At the SCAN level, V6ON5 [I4/mmm] shows a theoretical band gap of 0.0 eV.
At the r2SCAN level, AlGaS3 [Pmm2] shows a me* of 0.34 m_0.